First-principles data

Task: estimate the WC result for a (110)-oriented surface of TaVC$_2$ (space group P4/mmm) (8.6 Å thin film).
Answer: workfunction 3.94 eV

Q: What does DFT-r2SCAN give for a 2D form of SiGe$_5$P$_6$?
A: The average nearest-neighbour interatomic distance is 2.319 Å, the vertical distance between the top and bottom atoms is 4.831 Å, the lattice constant a is 3.602 Å, the unit-cell parameter b is 21.14 Å, the average distance from Ge to its 4 nearest neighbors is 2.368 Å and the average distance from Si to its 4 nearest neighbors is 2.306 Å.

Q: What does DFT-PBEsol give for a neutral iridium-site vacancy (VIr) (next to 11 Ir and 1 Ru) in RuIr$_6$ (space group C2/m) (28 atoms/cell)?
A: The average outward displacement of the defect's nearest neighbors is -0.024 Å and the largest host-atom relaxation distance is 0.035 Å.

Task: estimate the DFT-PBEsol result for a (100)-oriented surface of ordered Zr$_{0.5}$Ti$_{0.5}$O$_2$ (space group C2/m) (15.2 Å thin film).
Answer: electron affinity 4.07 eV

Q: What does DFT-PBEsol give for Hf$_2$Zr$_2$AuCu (space group C2/m)?
A: The V/N is 19.4 Å^3/atom.

Task: estimate the PET-OMat-S (machine-learned potential) result for Ta$_2$Ga$_3$ (space group P4/m).
Answer: V/N 16.5 Å^3/atom

Task: estimate the PET-OMat-S (machine-learned potential) result for a neutral nitrogen-site vacancy (VN) (next to 1 Al and 3 Ga) in Ga$_6$InAlN$_8$ (space group P$\bar{4}$2m) (32-atom host supercell, chemical potentials taken from the elemental phases).
Answer: energy of formation 3.12 eV

Q: What does DFT-PBEsol give for spinel Fe$_2$GeO$_4$ (remark: doubtful)?
A: The N(E) within ~0.4 eV of E$_F$ is 0.459 states/eV per atom and the electron spin polarization in an energy window around E$_F$ is -98.91 %.

Task: estimate the SevenNet-l3i5 (machine-learned potential) result for a (10$\bar{1}$0)-oriented surface of Fe2P-type BaCl$_2$ (13.9 Å thin film).
Answer: surface energy γ 0.19 J m-2

Task: estimate the DFT-PBEsol result for the (100) surface of Sr2MgWO6 (space group I4/m) (11.0 Å film).
Answer: valence band maximum below the vacuum level 5.44 eV

Task: estimate the DFT-r2SCAN result for ordered GeSe$_{1.5}$S$_{0.5}$ (space group P1) (remark: doubtful: it includes the strain energy of another functional's geometry).
Answer: GeSe$_2$–GeS$_2$ mixing energy (Fdd2 endmembers as reference) 1.841 meV atom⁻¹

Task: estimate the DFT-r2SCAN result for P substituting for Se in rock-salt YSe (space group Fm-3m) (12.5% P).
Answer: N(E) within ~0.4 eV of E$_F$ 0.399 states/eV per atom

Q: What does DFT-PBEsol give for MnFe$_3$Co$_2$Ni$_{10}$ (space group Pmm2) (distant dopant pair)?
A: The N(E) within ~0.4 eV of E$_F$ is 0.900 states/eV per atom, the electron spin polarization in an energy window around E$_F$ is -30.32 %, the total spin moment m$_s$ of the cell is 20.28 Bohr magnetons and the maximum spin magnetic moment on a single atom is 2.846 Bohr magnetons.

Task: estimate the DFT (LDA) result for Ba$_4$Hf$_2$Zr$_2$S$_{11}$O (space group I4/mmm) (remark: doubtful).
Answer: hole eff. mass (directional harmonic avg.) 0.581 m_e

Task: estimate the RPBE result for manganese-site iron (FeMn) in CaMnSi (space group P4/nmm) (dopant: Fe, 25%).
Answer: N(E) within ~0.4 eV of E$_F$ 0.649 states/eV per atom, electron spin polarization in an energy window around E$_F$ -18.97 %, total spin moment m$_s$ of the cell 7.551 Bohr magnetons and maximum spin magnetic moment on a single atom 2.205 Bohr magnetons

Task: estimate the WC result for a (101)-oriented surface of Cu$_2$TlS$_2$ (space group I4/mmm) (3.6 Å thin film).
Answer: N(E) within ~0.2 eV of E$_F$ 0.309 states/eV per atom